DFT results

H|Si3|F at −1% strain with 15×10¹² electrons per cm² / Quantum ESPRESSO (PBE, charged gate) / Stark shift of E_g -52 meV / CET 1.68 nm
Cs2Mg2(SO4)3 (P3) / hybrid DFT (HSE06) / computed minimum direct energy gap 6.05 eV
Zn-doped (10^19.7 cm⁻³) AlSb alloyed with 7% AlAs and grown at 900 °C with an anion share of 0.7 / VASP (PBEsol with hybrid band edges) / log10 of the hole concentration in cm⁻³ 19.68 / acceptor ionisation energy 0.0378 eV / thermodynamic supersaturation -0.151 eV
ZnSbO2Br (Cmcm) / r2SCAN+D4 / V/N 22.4 Å3/atom
H/H-terminated Ge1Si1 slab strained by −1% with an areal electron density of 15×10¹² cm⁻² / Quantum ESPRESSO (PBE, charged gate) / Stark shift of E_g 62 meV
Li2HfCu (P4/nmm) / DFT (r2SCAN) / formation energy per atom -0.03 eV atom⁻¹
Ag3PSe4 (Pmn2_1), hydrogen in an interstitial position / r2SCAN, against HSE06's band edges / depth of the donor charge transition level from the CBM 0.60 eV / acceptor level of interstitial hydrogen above the valence-band maximum 0.80 eV / deepest defect level measured from the nearest band edge 0.60 eV
TlInCl6 (C2), (001) surface / r2SCAN+rVV10 / E_vac − E_VBM (semilocal DFT) 8.36 eV / semi-local DFT electron affinity (EA) 5.55 eV
CaPd5 (P6/mmm) / DFT (r2SCAN) / volumetric mass density 8.85 g cm⁻³ / signed distance to the hull of all other phases (positive above) 8 meV per atom / cohesive energy E_c 4.14 eV atom⁻¹ / DOS(E_F) 0.89 per eV per atom
Rh2TiAl(2 1 1) (Fm-3m) / DFT (r2SCAN) / surface formation energy 2.11 J/m^2
YbPd (Pm-3m) / r2SCAN+rVV10 / unsigned degree of spin polarisation at E_F 1 %
Ge, doped with 10^19.63 cm⁻³ Ga, grown at 850 °C / VASP (PBEsol with hybrid band edges) (remark: an upper limit) / log10 of the compensating charge concentration in cm⁻³ 12